First-principles data

## a parallel bilayer of HfS2 on GaS in AbbA CaB stacking, sites lettered from the bottom, anions in capitals, strained to a common lattice
LDA results
remark: not checked against measurements
stacking energy ΔE referenced to AbbA BcA: 18.63 meV per unit cell
vertical distance between the nearest atomic planes of adjacent layers: 2.993 Å
electrostatic potential difference (vacuum above minus vacuum below): 36.3 mV
interlayer shear mode of rigid layers: 12.0 1/cm
layer-breathing phonon frequency with the layers treated as rigid: 30.0 1/cm

## a parallel bilayer of ZrS2 on GaSe midway between AbbA BcA and AbbA CaB stacking, sites lettered from the bottom, anions in capitals, strained to a common lattice
HSE06-D3(BJ) on r²SCAN+rVV10 geometries results
remark: not checked against measurements; sensitive to the layer spacing, which this method didn't relax
stacking energy ΔE referenced to AbbA BcA: 27.22 meV per unit cell

## parallel bilayer of CdI2-type PbCl2 on InSe midway between AbbA BcA and AbbA CaB stacking, sites lettered from the bottom, anions in capitals, strained to a common lattice
HSE06-D3(BJ) on r²SCAN+rVV10 geometries results
remark: not checked against measurements; sensitive to the layer spacing, which this method didn't relax
stacking energy ΔE referenced to AbbA BcA: 20.22 meV per unit cell

## a parallel bilayer of PtSe2 on GaSe with its upper layer shifted 7/12 of the cell's long diagonal from AbbA AbC stacking, sites lettered from the bottom, anions in capitals, strained to a common lattice, AbbA BcA is at 1/3
r²SCAN+rVV10 results
remark: not checked against measurements
stacking energy ΔE referenced to AbbA BcA: 7.43 meV per unit cell
vertical distance between the nearest atomic planes of adjacent layers: 3.246 Å
electrostatic potential difference (vacuum above minus vacuum below): -116.8 mV

## parallel bilayer of SnS2 on GaS midway between AbbA BcA and AbbA CaB stacking, sites lettered from the bottom, anions in capitals, strained to a common lattice
rev-vdW-DF2 results
remark: not checked against measurements; sensitive to the choice of valence shells
stacking energy ΔE referenced to AbbA BcA: 15.60 meV per unit cell
vertical distance between the nearest atomic planes of adjacent layers: 3.176 Å

## a parallel bilayer of ZrSe2 on GaSe in AbbA CaB stacking, sites lettered from the bottom, anions in capitals, strained to a common lattice
r²SCAN+rVV10 results
remark: not checked against measurements
stacking energy ΔE referenced to AbbA BcA: 13.93 meV per unit cell
vertical distance between the nearest atomic planes of adjacent layers: 3.260 Å
electrostatic potential difference (vacuum above minus vacuum below): 7.8 mV
interlayer shear mode of rigid layers: 11.4 1/cm
layer-breathing phonon frequency with the layers treated as rigid: 26.9 1/cm
interlayer electron transfer (bottom to top): -0.33 ×10¹² cm⁻²

## parallel bilayer of CdBr2 on InSe midway between AbbA BcA and AbbA CaB stacking, sites lettered from the bottom, anions in capitals, strained to a common lattice
rev-vdW-DF2 results
remark: not checked against measurements; sensitive to the choice of valence shells
stacking energy ΔE referenced to AbbA BcA: 15.33 meV per unit cell
vertical distance between the nearest atomic planes of adjacent layers: 3.240 Å

## parallel bilayer of CdI2-type CaCl2 on InSe in AbbA AbC stacking, sites lettered from the bottom, anions in capitals, strained to a common lattice
r²SCAN+rVV10 results
remark: not checked against measurements
stacking energy ΔE referenced to AbbA BcA: 67.35 meV per unit cell
vertical distance between the nearest atomic planes of adjacent layers: 3.821 Å
electrostatic potential difference (vacuum above minus vacuum below): 48.4 mV